{"compound": "Ag7Cu3", "space_group": "P4mm, #99", "method": "r²SCAN+SOC", "density of states within about 0.2 eV of the Fermi level [states/eV per atom]": 0.267}
{"compound": "SnHg3S4", "space_group": "P-43m, #215", "method": "PET-OMat-S (machine-learned potential)", "formation energy [eV per atom]": -0.13}
{"compound": "beta-yttrium disilicate", "space_group": "C2/m, #12", "system": "Ca dopant on an Y site, site fraction 1/6", "method": "hybrid DFT (HSE06)", "calculated widest gap near the Fermi level [eV]": 5.787, "calculated gap between filled and empty levels [eV]": 0.438, "net spin moment of the cell [μB]": 1, "largest spin moment on one atom [μB]": 0.297}
{"compound": "B2PSb (11-20) surface", "space_group": "R3m, #160", "system": "8.6 Å thick", "method": "hybrid DFT (HSE06)", "calculated smallest direct gap [eV]": 1.029}
{"compound": "NiFe (001) surface", "space_group": "I41/amd, #141", "system": "12.4 Å thick", "method": "PBEsol+SOC", "largest spin moment on one atom [μB]": 3.010, "largest orbital moment on one atom, in size [μB]": 0.077}
{"compound": "Hf2NbTe2", "space_group": "I4/mmm", "system": "sheet, 1 layer", "method": "r²SCAN+D3(BJ)", "formation energy [eV per atom]": -0.60}
{"compound": "Mn2CoS5O", "space_group": "Cm, #8", "method": "hybrid DFT (HSE06)", "net magnetic moment [μB per atom]": 0.58}
{"compound": "pyrite lithium superoxide (001) surface", "system": "7.2 Å thick", "method": "r²SCAN-L", "remark": "doubtful: it includes the strain energy of another functional's geometry", "surface energy [J/m²]": 0.08}
{"compound": "Au5Cu", "space_group": "P-62m", "system": "(10-10) surface, 12.7 Å film", "method": "PET-OMat-S (machine-learned potential)", "surface energy [J/m²]": 0.89}
{"compound": "LaNiRuGe2 (100) surface", "space_group": "I-4m2, #119", "system": "6.1 Å thick", "method": "DFT (r2SCAN)", "surface energy [J/m²]": 1.56}
{"compound": "Y6CSe5 (010) surface", "space_group": "C2/m, #12", "system": "5.9 Å thick", "method": "PET-OMat-S (machine-learned potential)", "surface energy [J/m²]": 0.67}
{"compound": "SrAg2Te2", "space_group": "P-3m1", "method": "N12", "calculated band gap [eV]": 0.78}
{"compound": "Y2Pd5Cu5", "space_group": "Pmmm", "method": "r²SCAN+rVV10", "density of states within about 0.4 eV of the Fermi level [states/eV per atom]": 0.306}
{"compound": "La3N2S", "space_group": "P-3m1, #164", "method": "SevenNet-0 (machine-learned potential)", "lowest optical phonon at the zone centre (negative if imaginary) [cm⁻¹]": 53.62}
{"compound": "YNiZn3 (010) surface", "space_group": "P21/m, #11", "system": "4.0 Å thick", "method": "hybrid DFT (HSE06)", "remark": "doubtful: it includes the strain energy of another functional's geometry", "surface energy [J/m²]": 1.19}
{"compound": "PtNiSb4", "space_group": "P2/m, #10", "method": "r²SCAN+rVV10", "density of states within about 0.2 eV of the Fermi level [states/eV per atom]": 0.324}
{"compound": "IrPd3As8", "space_group": "R-3, #148", "method": "DFT (PBEsol)", "lowest optical phonon at the zone centre (negative if imaginary) [cm⁻¹]": 91.88}
{"compound": "Pd20ZnCd3", "space_group": "I4/mmm", "method": "DFT (r2SCAN)", "density [g/cm³]": 11.36, "mean distance to the nearest neighbour [Å]": 2.754, "lattice constant a [Å]": 5.693, "lattice constant c [Å]": 22.82, "mean distance from Zn to its 12 nearest neighbours [Å]": 2.784, "mean distance from Cd to its 12 nearest neighbours [Å]": 2.807}
{"compound": "MgIrGe (100) surface", "space_group": "P4/nmm, #129", "system": "6.1 Å thick", "method": "TM", "density of states within about 0.2 eV of the Fermi level [states/eV per atom]": 0.524}
{"compound": "CaMg6Y2", "space_group": "P6/mmm, #191", "method": "r²SCAN-L", "remark": "doubtful: it includes the strain energy of another functional's geometry", "formation energy [eV per atom]": -0.06}
{"compound": "Ta6W5Ru (001) surface", "space_group": "Immm, #71", "system": "13.6 Å thick", "method": "DFT (r2SCAN)", "mean distance to the nearest neighbour [Å]": 2.744, "distance between the film's outermost nuclei [Å]": 11.28, "shortest distance between two atoms [Å]": 2.706}
{"compound": "ordered ScTa0.5Nb0.5Ge (001) surface", "space_group": "P-4m2, #115", "system": "22.1 Å thick", "method": "HSEsol", "work function [eV]": 2.58}
{"compound": "Hf5Ru3", "space_group": "P4/mmm, #123", "system": "Au dopant on a Ru site (site 1 of 2), site fraction 1/12", "method": "MS-PBEl", "density of states within about 0.4 eV of the Fermi level [states/eV per atom]": 0.695}
{"compound": "Mg12RhIn3", "space_group": "P4/mmm", "method": "DFT (r2SCAN)", "formation energy [eV per atom]": -0.14}